Simulation summary

Calculations on K3Tb2SbTe6 (space group #12) with r2SCAN+rVV10 shifted to the HSE06 gap (remark: 4f levels left out) yield a computed absorption onset relative to the band gap of 0.13 eV, a lowest photon energy with direct absorption coefficient α_dir ≥ 10 μm⁻¹ of 2.58 eV, a 589 nm absorption coefficient due to k-conserving transitions of 0.00 per μm and an ideal solar cell efficiency for a 0.5 μm thick absorber with direct absorption only of 10.8 %.
Calculations on VBr3 (space group C2/c) with r2SCAN+U+rVV10 shifted to the HSE06 gap yield a computed absorption onset relative to the band gap of 0.07 eV, a lowest photon energy with direct absorption coefficient α_dir ≥ 10 μm⁻¹ of 3.13 eV, a 589 nm absorption coefficient due to k-conserving transitions of 0.00 per μm and an ideal solar cell efficiency for a 0.5 μm thick absorber with direct absorption only of 9.5 %.
Calculations on AcON (space group #12) with r2SCAN shifted to the HSE06 gap yield a computed absorption onset relative to the band gap of 0.06 eV, a lowest photon energy with direct absorption coefficient α_dir ≥ 10 μm⁻¹ of 2.29 eV, a 589 nm absorption coefficient due to k-conserving transitions of 3.2 per μm and an ideal solar cell efficiency for a 0.5 μm thick absorber with direct absorption only of 20.7 %.
With r2SCAN+rVV10 shifted to the HSE06 gap, we obtain for PbAuF4 (space group #2) a computed absorption onset relative to the band gap of 0.00 eV, a lowest photon energy with direct absorption coefficient α_dir ≥ 10 μm⁻¹ of 2.80 eV, a 589 nm absorption coefficient due to k-conserving transitions of 0.00 per μm and an ideal solar cell efficiency for a 0.5 μm thick absorber with direct absorption only of 12.2 %.